{"compound": "cubic Al (aluminum)", "space_group": "Fm-3m, No. 225", "system": "Co diffusion by exchange with a vacancy, substituting for Al, as a complex with a vacant Al site", "method": "r2SCAN meta-GGA", "remark": "not checked against measurements", "migration barrier (in all three dimensions) [eV]": 1.32, "top of the highest hop in which the guest moves (above the lowest guest-vacancy pair) [eV]": 1.32, "solute-vacancy binding energy (positive if they attract) [eV]": -0.02}
{"compound": "tetragonal TaTiN2", "space_group": "I41/amd, No. 141", "system": "Rh diffusion by exchange with a vacancy, ordered compound, not a random alloy, X_N–V_N pair (X = migrating atom)", "method": "PBEsol on r2SCAN geometries", "remark": "not checked against measurements; activation energies built on it missed their lab check", "migration barrier (in all three dimensions) [eV]": 2.73, "top of the highest hop in which the guest moves (above the lowest guest-vacancy pair) [eV]": 1.21}
{"compound": "diffusion of the Ta vacancy along the (11-22) twin boundary in WC-type TaN", "method": "RPBE", "remark": "not checked against measurements; the defect probably lies lower away from the boundary", "migration barrier (along [1-100]) [eV]": 1.73, "migration barrier (along [11-2-3]) [eV]": 1.57, "migration barrier in the easiest direction minus the bulk's [eV]": -0.14, "migration barrier in the easiest direction minus the bulk's, plus the segregation energy [eV]": -1.41}
{"compound": "diffusion of the interstitial O along the coincidence interface of tetragonal WSi2(110) with Ta-terminated WC-type TaN(0001)", "system": "commensurate 4:9 interface supercell, rotated 0.2°, TaN strained 3.1%/2.3%", "method": "DFT (PBEsol)", "remark": "the same calculation in r2SCAN missed its lab check; an idealized interface", "migration barrier (along [-111]) [eV]": 2.44, "migration barrier (in the plane, perpendicular to [-111]) [eV]": 2.44, "migration barrier in the easiest direction minus the bulk's [eV]": 1.48, "migration barrier in the easiest direction minus the bulk's, plus the segregation energy [eV]": -2.59}